DFT results

solid Cr(C9H14Si)2 (C9H14Si has SMILES C[Si](C)(C)c1ccccc1), crystallizing as discrete molecules in P212121, with Z = 4 for the primitive cell by rev-vdW-DF2 => density 1.290 g/cm³, shortest lattice constant 6.453 Å, middle lattice constant 16.656 Å, longest lattice constant 16.891 Å
calcium- and titanium-codoped wurtzite GaN, with 8.33% and 8.33% of cation sites occupied, respectively, (0001) film, ε$_{xx}$ = ε$_{yy}$ = 0%, single SQS cell (Ga$_{40}$Ca$_4$Ti$_4$N$_{48}$) by r2SCAN+rVV10 => density 5.581 g/cm³, effective polar phonon frequency (perpendicular to c) 529 cm-1, effective polar phonon frequency (along c) 470 cm-1